tetragonal Li2BeGeSe4 [#82] was studied in AM05, where its average volume per atom equals 21.7 Å³/atom.